Computed values

Mn4H3 (space group P-42m) was studied in r2SCAN, where its bulk modulus K equals 80 GPa. PdLiNaSe2 (space group Cmc2_1) was studied in r²SCAN+rVV10, where its bulk modulus K equals 41 GPa. Within r2SCAN, Al4NiCo2 (space group I4/mmm) is found to have a bulk modulus K of 150 GPa. Ni3CuAl3Si5 (space group R3m) was studied in r2SCAN, where its bulk modulus K equals 147 GPa. CrOsO4 (space group P21212) was studied in r2SCAN, where its bulk modulus K equals 232 GPa. TlCuFe2Se2S2 (space group C2/m) was studied in r2SCAN, where its bulk modulus K equals 26 GPa. Within r2SCAN, Ni8Mn7TaAs8 (space group Pmm2) is found to have a bulk modulus K of 133 GPa. BiPbSr4Ba2ON (space group Pmmm) was studied in r²SCAN+rVV10, where its bulk modulus K equals 45 GPa. Within r2SCAN, RuNdSi2 (space group P2_1/m) is found to have a bulk modulus K of 133 GPa. Within r2SCAN, W2Th2O7 (space group Fd-3m) is found to have a bulk modulus K of 208 GPa. FeTlO2 (space group R32) was studied in r²SCAN+U, where its bulk modulus K equals 63 GPa. Pt3Ni2La (space group P6/mmm) was studied in r2SCAN, where its bulk modulus K equals 178 GPa. MnCo2Si (space group Imm2) was studied in r2SCAN, where its bulk modulus K equals 167 GPa. Within r2SCAN, Cu10ZnAl7Ti2Se20 (space group I-4) is found to have a bulk modulus K of 71 GPa. PbY2ZrO6 (space group R3) was studied in r2SCAN, where its bulk modulus K equals 136 GPa. Within r2SCAN, VTiN2 (space group R-3m) (NSP calculation) is found to have a bulk modulus K of 316 GPa. Within r²SCAN+rVV10, SnHg2Sc (space group I4/mmm) is found to have a bulk modulus K of 65 GPa. NiLaGe3 (space group I4mm) was studied in r2SCAN, where its bulk modulus K equals 99 GPa. Within r2SCAN, PtSrH3 (space group Pm-3m) is found to have a bulk modulus K of 103 GPa. LiMgNbO4 (space group P4122) was studied in r2SCAN, where its bulk modulus K equals 117 GPa. MnLiSi2B12 (space group Pnma) was studied in r2SCAN, where its bulk modulus K equals 176 GPa. LaTh2Mn3C6 (space group Amm2) was studied in PBEsol, where its bulk modulus K equals 165 GPa. Ni7Ca2Ba10K2O27 (space group C2) was studied in r2SCAN, where its bulk modulus K equals 99 GPa. Within r2SCAN, wurtzite-derived Mg2PN3 is found to have a bulk modulus K of 162 GPa.